| compound | system | method | remark | result |
|---|---|---|---|---|
| layer of adsorbed CH3C(NCH3)2 on the Al/Rh-terminated RhAl(110) slab | 1.77 nm² cell, Me-amd: N,N'-dimethylacetamidinate | rev-vdW-DF2 | - | WF at 4.0 per nm² 2.47 eV; mean net charge per adsorbate from Bader analysis, coverage 4.0 per nm² -0.74 e |
| a free-standing (011) film of 3 cation layers cut from antipolar orthorhombic (Pbca) ZrO2 | indexed on a 10.1 × 5.3 × 5.1 Å cell, bare | PBEsol on r²SCAN+rVV10 geometries | not checked against measurements; the film left that phase as it relaxed, and what it became depends on the search | surface excess energy per unit area relative to the parent crystal, averaged over both sides 1.368 J/m^2; total energy relative to the bulk m-phase (P21/c) 1089.4 meV per cation; size of the vacuum-level shift from one face to the other 0.01 eV |